Computed values

| Crystal | Symmetry | System | Functional | Remark | Result | expt. |
|---|---|---|---|---|---|---|
| Ni5Co2Pt4 | Cm | - | GGA-PBEsol | - | ρ_calc 14.66 g cm⁻³; mean distance to the closest neighbouring atom 2.491 angstrom; lattice parameter a 13.19 angstrom; unit-cell parameter b 3.683 angstrom; lattice constant c 5.747 angstrom; angle β between the conventional lattice vectors a and c 104.7 ° | - |
| Sn2TaTe6 | C2/m | - | r2SCAN+rVV10 | - | ρ_calc 6.963 g cm⁻³; mean distance to the closest neighbouring atom 2.848 angstrom; lattice parameter a 14.99 angstrom; unit-cell parameter b 3.929 angstrom; lattice constant c 9.796 angstrom; angle β between the conventional lattice vectors a and c 101.8 ° | - |
| Cs3TaSe3Te | Cmc21 | - | HSE06 | - | ρ_calc 4.463 g cm⁻³; mean distance to the closest neighbouring atom 2.875 angstrom; lattice parameter a 11.17 angstrom; unit-cell parameter b 13.75 angstrom; lattice constant c 9.145 angstrom; average Cs-site bond length (first coordination sphere) 4.000 angstrom | - |
| NaYSn2O6 | P4/mmm | - | r²SCAN | - | ρ_calc 5.758 g cm⁻³; mean distance to the closest neighbouring atom 2.157 angstrom; lattice parameter a 3.985 angstrom; lattice constant c 8.086 angstrom; mean bond length between the Y site and its 12 nearest neighbours 2.691 angstrom | - |
| Mn2CrIr2CuGa2 | P-4m2 | - | GGA-PBEsol | doubtful | ρ_calc 11.87 g cm⁻³; mean distance to the closest neighbouring atom 2.554 angstrom; lattice parameter a 4.169 angstrom; lattice constant c 6.032 angstrom; mean bond length between the Mn site and its 8 nearest neighbours 2.573 angstrom | - |
| WAlO4 | Immm | - | r²SCAN | - | ρ_calc 7.471 g cm⁻³ | WAlO4 (C2/m): density 7.69 g/cm³ (single crystal) |
| LaCuSi | P4/nmm | - | GGA-PBEsol | - | ρ_calc 6.325 g cm⁻³; mean distance to the closest neighbouring atom 2.661 angstrom; lattice parameter a 4.229 angstrom; lattice constant c 6.766 angstrom; mean bond length between the La site and its 9 nearest neighbours 3.080 angstrom | - |
| NaYbSe2 | P63/mmc | - | GGA-PBEsol | - | ρ_calc 6.009 g cm⁻³; mean distance to the closest neighbouring atom 2.853 angstrom; lattice parameter a 4.006 angstrom; lattice constant c 14.08 angstrom; mean bond length between the Na site and its 6 nearest neighbours 3.024 angstrom | - |
| V2Nb2CN | P3m1 | - | r²SCAN | - | ρ_calc 7.051 g cm⁻³; mean distance to the closest neighbouring atom 2.078 angstrom; lattice parameter a 3.015 angstrom; lattice constant c 9.385 angstrom; mean bond length between the V site and its 3 nearest neighbours 2.030 angstrom | - |
| methylammonium hexafluorosilicate | C2/c | under 3 GPa pressure | r2SCAN+D3(BJ) | - | ρ_calc 1.989 g cm⁻³; mean distance to the closest neighbouring atom 1.246 angstrom; minimum first-shell coordination distance d_min of Si 1.661 angstrom; maximum first-shell Si–neighbour separation r_max 1.719 angstrom; dilatation ΔV/V -16.30 % | - |
| KAgO2 | Cmcm | - | HSE06 | - | ρ_calc 3.853 g cm⁻³; mean distance to the closest neighbouring atom 2.158 angstrom; lattice parameter a 4.318 angstrom; unit-cell parameter b 12.14 angstrom; lattice constant c 5.884 angstrom; shortest Ag–X distance (X any atom) 1.982 angstrom | - |
| CaAgTeCl | R-3m | - | HSE06+D3 | - | ρ_calc 4.905 g cm⁻³; mean distance to the closest neighbouring atom 2.835 angstrom; lattice parameter a 4.549 angstrom; lattice constant c 35.24 angstrom; mean bond length between the Cl site and its 3 nearest neighbours 2.826 angstrom | - |